Q: What does r2SCAN give for an isolated Ga impurity in rock-salt VN (Fm-3m) (remark: it replaces V; with a chemical potential of -1.42 eV for the replaced atom)?
A: The solution energy E_sol (elemental solute reference) is 1.26 eV.

Q: What does r2SCAN give for an isolated P impurity in orthorhombic TiSi (Cmcm) (remark: it replaces Si; with a chemical potential of -0.54 eV for the replaced atom)?
A: The solution energy E_sol (elemental solute reference) is -0.99 eV.

Q: What does r2SCAN give for a dilute Ta solute in L10 NiPt (P4/mmm) (remark: it replaces Ni; with a chemical potential of -0.16 eV for the replaced atom)?
A: The solution energy E_sol (elemental solute reference) is -2.39 eV.

Q: What does r2SCAN give for an isolated As impurity in monoclinic Rh₄Si₅ (P2₁/m) (remark: it replaces Si; with a chemical potential of -0.1 eV for the replaced atom)?
A: The solution energy E_sol (elemental solute reference) is 0.43 eV.

Task: estimate the r2SCAN result for a dilute Ca solute in La6Pd13Zn4 (Im-3m) (remark: it replaces La; with a chemical potential of -1.28 eV for the replaced atom).
Answer: solution energy E_sol (elemental solute reference) -0.85 eV

Q: What does r2SCAN give for an isolated Mn impurity in orthorhombic SrPdIn₂ (Cmcm) (remark: it replaces In; with a chemical potential of -0.63 eV for the replaced atom)?
A: The solution energy E_sol (elemental solute reference) is 0.22 eV.

Task: estimate the r2SCAN result for a dilute Fe solute in Sc8C4N (R-3m) (remark: it replaces Sc; with a chemical potential of -0.36 eV for the replaced atom).
Answer: solution energy E_sol (elemental solute reference) 1.15 eV

Q: What does r2SCAN+rVV10 give for an isolated Mn impurity in rock-salt PrAs (remark: it replaces Pr; with a chemical potential of -3.55 eV for the replaced atom)?
A: The solution energy E_sol (elemental solute reference) is 0.94 eV.